Computed values

We ran LDA on a single NbOBr2 sheet adopting the NbOI2 crystal structure (εxx = εyy = +2%, geometry optimized from a polar structure) (remark: not checked against measurements) and found that its 2D stress along the metal-oxygen chain axis (positive if tensile) is 2.32 N/m and its 2D stress along the halogen-bridged axis (positive if tensile) is 1.42 N/m.
When a single NbOCl2 sheet adopting the NbOI2 crystal structure (at +4% strain along the metal-oxygen chain axis with the other axis held, relaxed from a polar start) is calculated with PBEsol (remark: not checked against measurements), the 2D stress along the metal-oxygen chain axis (positive if tensile) is 3.02 N/m and the 2D stress along the halogen-bridged axis (positive if tensile) is 0.25 N/m.